Calculations on Mg4ZnCdO6 (C2) with r2SCAN (remark: doubtful: it includes the strain energy of another functional's geometry) yield a ΔH_mix relative to Mg₂ZnO₃ (C2/c) and Mg₂CdO₃ (C2/c) of 9.988 meV per atom.